Simulation summary

We ran r²SCAN+rVV10 on the reaction Si-O + CH3OH → Si-OCH3 + H-O of one molecule with one Si-O bond in organosilicate glass (SiCOH) with 25% of the bridging O atoms replaced by CH$_2$ (Si$_{32}$C$_{16}$O$_{48}$H$_{32}$ supercell) (in the cleavage product of an individual 1.63 Å Si–O bond chosen for a low-lying transition state, target Si bearing 4 O, departing O shared by 2 Si, bridging angle 134°) (remark: the glass is a bond-switching model) and found that its d(Si–O) between the attacked and leaving atoms is 3.66 Å, its internuclear distance r between the attacked silicon and the oxygen of the attacking molecule is 1.63 Å, its d(O_molecule–H_transferred) is 1.57 Å and its distance between the leaving-group oxygen and the transferring hydrogen is 0.99 Å.

We ran DFT (r2SCAN) on a Ti–vacancy defect pair (Ti$_\text{Si}$–v$_\text{Si}$) in 4H-carborundum (Si(h) and Si(k) sites, total magnetization 2 μ_B (q = -2) and 1 μ_B (q = -3)) (remark: such barriers missed their lab check, and real ones can be far lower) and found that its electron capture barrier from Marcus theory (initial charge state -2) is 0.00 eV.

When lanthanum and vanadium co-doped tetragonal-phase ZrO$_2$ (P42/nmc), at 3.12% and 3.12% of cation sites, respectively (fully relaxed, single Zr$_{30}$LaVO$_{64}$ SQS) is calculated with DFT (r2SCAN) (remark: not checked against measurements), the minimum pseudocubic lattice parameter is 5.109 Å, the middle pseudocubic lattice parameter is 5.115 Å and the longest edge of the pseudocubic cell is 5.246 Å.

We ran r²SCAN+rVV10 on cubic rocksalt (B1) ZnO with sodium and gallium substituting 4.17% and 4.17% of the cations, respectively (fully relaxed, single Zn$_{44}$Na$_2$Ga$_2$O$_{48}$ SQS) and found that its ECN(O) is 5.9 and its mean bond length around O is 2.123 Å.

When Ga at the (10-11)[1-210] symmetric tilt grain boundary in hcp Ru (substituting on the most open Ru site, one solute atom per 0.66 nm²) is calculated with DFT (r2SCAN) (remark: this method missed its lab check), the E$_{seg}$ relative to a substitutional site in bulk Ru (negative if bound) is -0.03 eV.

When the etch step H2O2(g) → H2O (near the surface, with no covalent bond to it) + O (on a further C and a further H), with the surface's C-H parted (the first reaction of H2O2 near the C-C back bond of (*C)2(*CH)CH) on diamond(100)(2×1) with each dimer atom capped by one H (1.01 nm² surface cell) is calculated with r²SCAN+rVV10 (remark: not checked against measurements), the adsorption energy of the unreacted molecule (negative = exothermic) is -0.23 eV and the reaction energy ΔE$_r$ from the isolated reactants to the product is -3.16 eV.

When a surface Hf atom (bonded to 4 O and 2 F, and to F of the adsorbate; 0.9 Å below the adsorbate-free surface's top heavy atom) beside reacted MoF6 (split into F5Mo (on Hf and O) and F (on Hf)) on fluorinated monoclinic HfO2(001), with 7.6 bridging F per nm² (coverage 0.95 per nm²) is calculated with PBEsol ΔSCF on r²SCAN+rVV10 geometries (remark: its lab check passed, but had no case like this; one of several forms of this termination; the surface is metastable, as it has a lower form; other products may be lower; less sure for a transition metal in a compound), the ΔE$_B$(Hf 4f7/2) relative to the substrate line is 0.69 eV.

We ran r²SCAN+rVV10 on the etch step (*O)3Si(OH) + HCl(g) → (*O)3SiCl + H2O(g) (HCl replacing OH) on a-SiO$_2$ with 2.1 OSiMe3/nm² and 2.1 OH/nm² (Si center with Si-O distances of 1.60, 1.61, 1.62 and 1.65 Å before reaction, 1.62 Å bond cleaved, 1.45 nm² simulation cell) (remark: this method missed its lab check on barriers; one patch of a glass that a learned potential made; one site of one small amorphous model) and found that its ΔE‡ relative to the adsorbed reactants is 1.29 eV, its energy of the transition state with respect to the infinitely separated reactants is 0.97 eV, its reverse barrier from the adsorbed products is 0.60 eV and its overall activation barrier including desorption (largest uphill energy difference from any state to a later one) is 1.29 eV.

When a surface Ge atom (bonded to 3 Ge, and to Pt of the adsorbate; 0.4 Å below the adsorbate-free surface's top heavy atom) beside reacted Pt(MeCp)Me3 (split into C8H13Pt (on Ge) and CH3 (on Ge)) on bare Ge(100) p(2×2) surface with tilted dimers (surface concentration Γ = 0.78 nm⁻²) is calculated with r²SCAN+rVV10 (remark: other products may be lower), the lower end of the Ge–Ge bond-length range is 2.46 Å, the longest Ge–Ge bond length is 2.52 Å and the Ge–Pt(ads) bond length is 2.39 Å.

We ran LAK with a full core hole on r²SCAN geometries on an O atom (neighbours Zn at 1.82 Å (which has 3 O), In at 2.10 Å (5 O), In at 2.23 Å (5 O); 3.91 Å from the defect) at an O vacancy (charge 0; the missing O was bonded to 3 In and 1 Ga; nearest metals In at 2.0 Å, Ga at 2.0 Å, In at 2.2 Å, In at 2.5 Å and Zn at 3.5 Å) in low-density amorphous InGaZnO$_4$ (4.75 g/cm³) (broadening of 1 eV, energy axis shifted so the ZnO peak matches experiment) (remark: such values missed their lab check; a learned potential made the glass) and found that its energy position of peak 5 of 5 in the O K-edge X-ray absorption near-edge structure is 546.8 eV.

We ran PBEsol ΔSCF on r²SCAN+rVV10 geometries on a surface Al atom (bonded to 4 O; 2.4 Å below the adsorbate-free surface's top heavy atom) beside intact adsorbed BCl3 on bare amorphous Al$_2$O$_3$ substrate (surface concentration Γ = 0.90 nm⁻²) (remark: its lab check passed, but had no case like this; one small patch, and a learned potential made the glass; at best metastable, as a reacted form is lower; a bond of the surface opens) and found that its ΔE$_B$(Al 2p3/2) relative to the substrate line is 0.21 eV.

When adsorbed CH$_3$CHI on Mo(110) with preadsorbed PF$_3$ at 3.6 per nm² (surface cell area 1.12 nm²) is calculated with r²SCAN+rVV10//rev-vdW-DF2 (remark: the same calculation in rev-vdW-DF2 missed its lab check on clean surfaces), the ΔE$_{form}$ with CH$_4$, HI and H$_2$ gases as the energy reference is 1.92 eV.